Calculated properties

Crystal; Symmetry; Case; Theory; Remark; Result
Al₂LaSi₂; No. 139; -; r2SCAN+SOC; -; density of electronic states g(E) within roughly 0.4 eV on either side of the Fermi level 0.471 states/eV per atom
Ru7Co5; P3m1; Fe substituting for Ru (site 5 of 7), 4.76% Fe; WC; not the ground state; "density of electronic states g(E) within roughly 0.4 eV on either side of the Fermi level 1.108 states/eV per atom; electron spin polarization in an energy window around E_F -11.30 %; total spin moment m_s of the cell 21.73 Bohr magnetons; max. atomic spin moment m_s 2.057 Bohr magnetons"
TaSi₂; No. 151; vanadium-for-silicon substitution, 1 in 18; LDA; -; density of electronic states g(E) within roughly 0.4 eV on either side of the Fermi level 0.359 states/eV per atom
In₃AgAu₂YCa₂; No. 8; -; HSE06; -; density of electronic states g(E) within roughly 0.4 eV on either side of the Fermi level 0.417 states/eV per atom
BaGe3; I4/mmm; -; HSE06; -; density of electronic states g(E) within roughly 0.4 eV on either side of the Fermi level 0.335 states/eV per atom
CrTa₂; No. 139; titanium-for-chromium substitution (TiCr), 1 in 9; HSE06; -; density of electronic states g(E) within roughly 0.4 eV on either side of the Fermi level 0.772 states/eV per atom
TaHf₂Ge₂; No. 127; -; TM; -; density of electronic states g(E) within roughly 0.4 eV on either side of the Fermi level 0.432 states/eV per atom
HfTiV2Se8; -; neutral Hf-on-V antisite in a sheet, 36-atom cell; HSE06; -; density of electronic states g(E) within roughly 0.4 eV on either side of the Fermi level 0.176 states/eV per atom
Zn₂CoSc₃; No. 123; neutral vacant scandium site (VSc) (next to 4 Co, 6 Sc and 4 Zn), 24-atom cell; PBEsol; -; "density of electronic states g(E) within roughly 0.4 eV on either side of the Fermi level 0.850 states/eV per atom; max. atomic spin moment m_s 0.000 Bohr magnetons"
AlPd₂Y₂; No. 127; neutral hydrogen interstitial defect (Hᵢ), 30-atom cell; r2SCAN+SOC; -; density of electronic states g(E) within roughly 0.4 eV on either side of the Fermi level 0.565 states/eV per atom
Zr₂BTe; No. 194; bromine-for-tellurium substitution (BrTe), 25% Br; PBEsol+SOC; -; density of electronic states g(E) within roughly 0.4 eV on either side of the Fermi level 0.421 states/eV per atom
Rh₂SrB₂N; No. 139; neutral vacant nitrogen site (VN), 30-atom cell; r²SCAN; -; density of electronic states g(E) within roughly 0.4 eV on either side of the Fermi level 0.208 states/eV per atom
WGe₂; No. 139; nickel-for-germanium substitution (NiGe), 10% Ni; PBEsol; -; density of electronic states g(E) within roughly 0.4 eV on either side of the Fermi level 0.413 states/eV per atom
In₆NiRh₅; No. 10; neutral vacant indium site (VIn) (next to 6 In, 1 Ni and 7 Rh), 24-atom cell; WC; -; density of electronic states g(E) within roughly 0.4 eV on either side of the Fermi level 0.422 states/eV per atom
Pd₆TaMg; No. 123; -; r2SCAN+rVV10; -; density of electronic states g(E) within roughly 0.4 eV on either side of the Fermi level 0.489 states/eV per atom
TaZr₂C₂; No. 15; neutral vacant zirconium site (VZr) (site 2 of 2), 30-atom cell; PBEsol; -; density of electronic states g(E) within roughly 0.4 eV on either side of the Fermi level 0.450 states/eV per atom
Ir₂LaGe₂; No. 129; neutral vacant germanium site (VGe) (4-fold site), 30-atom cell; PBEsol; -; density of electronic states g(E) within roughly 0.4 eV on either side of the Fermi level 0.555 states/eV per atom
Sn₅AlZn₆Zr₄; No. 69; -; OFR2; -; density of electronic states g(E) within roughly 0.4 eV on either side of the Fermi level 0.430 states/eV per atom
Cu₃AgCa₂P₄; No. 115; antimony-for-phosphorus substitution (SbP) (site 3 of 3), 25% Sb; PBEsol+D3(BJ); -; density of electronic states g(E) within roughly 0.4 eV on either side of the Fermi level 0.304 states/eV per atom
V₃TiO₈; No. 21; -; PBEsol; -; "density of electronic states g(E) within roughly 0.4 eV on either side of the Fermi level 0.553 states/eV per atom; electron spin polarization in an energy window around E_F 87.46 %; max. atomic spin moment m_s 0.997 Bohr magnetons"
Al₂CuRh₂FeTi₂; No. 115; neutral iron-on-copper antisite defect (FeCu), 32-atom cell; HSE12s; -; density of electronic states g(E) within roughly 0.4 eV on either side of the Fermi level 0.228 states/eV per atom
CuNi₂Hf; No. 139; zirconium-for-hafnium substitution (ZrHf), 1 in 8; HSE06; -; density of electronic states g(E) within roughly 0.4 eV on either side of the Fermi level 0.297 states/eV per atom
AuCoIr₂La₆; No. 146; lithium-for-gold substitution (LiAu), 1 in 4; HSE06; -; density of electronic states g(E) within roughly 0.4 eV on either side of the Fermi level 0.640 states/eV per atom
AuSn3; C2; neutral Au vacancy (site 2 of 3), 32-atom cell; PBEsol; -; density of electronic states g(E) within roughly 0.4 eV on either side of the Fermi level 0.446 states/eV per atom
Ba5Sr4; I4/mmm; neutral Ba vacancy (next to 8 Ba), 27-atom cell; r2SCAN+SOC; -; density of electronic states g(E) within roughly 0.4 eV on either side of the Fermi level 1.525 states/eV per atom
InZnLa; No. 186; cadmium-for-indium substitution (CdIn), 1 in 8; PBEsol; -; density of electronic states g(E) within roughly 0.4 eV on either side of the Fermi level 0.619 states/eV per atom
Ti2MnIn; P4/mmm; Zn substituting for In, 1 in 8; HSE06; -; density of electronic states g(E) within roughly 0.4 eV on either side of the Fermi level 0.370 states/eV per atom
Sn₈Cu₃Au₅; No. 164; neutral boron interstitial defect (Bᵢ), 48-atom cell; HISS; -; density of electronic states g(E) within roughly 0.4 eV on either side of the Fermi level 0.299 states/eV per atom
ordered Ta₀.₅Nb₀.₅C; No. 187; -; r²SCAN; doubtful: the k-mesh, or the interpolation on it, may be too coarse; density of electronic states g(E) within roughly 0.4 eV on either side of the Fermi level 0.367 states/eV per atom
Bi₄InTe₇; No. 164; neutral vacant bismuth site (VBi) (site 1 of 2), 36-atom cell; HSE06+D3(BJ); doubtful: the average over energy may be far from the value at the Fermi level itself, and can even change the other way; density of electronic states g(E) within roughly 0.4 eV on either side of the Fermi level 0.117 states/eV per atom
CoTi; No. 221; gallium-for-cobalt substitution (GaCo), 1 in 16; r²SCAN; -; "density of electronic states g(E) within roughly 0.4 eV on either side of the Fermi level 0.664 states/eV per atom; electron spin polarization in an energy window around E_F 62.03 %; total spin moment m_s of the cell 13.88 Bohr magnetons; max. atomic spin moment m_s 1.355 Bohr magnetons"
Ta4WCr; P4/mmm; neutral Cr vacancy, 24-atom cell; r2SCAN-L; -; density of electronic states g(E) within roughly 0.4 eV on either side of the Fermi level 1.025 states/eV per atom